Calculated properties

At the PBEsol level, Ag2SrS2 in P-3m1 shows a lowest optical phonon at the zone centre (negative if imaginary) of 64.96 cm⁻¹. At the PET-OMAD-S (machine-learned potential) level, MgIn3 in Pm-3m shows a lowest optical phonon at the zone centre (negative if imaginary) of 63.62 cm⁻¹.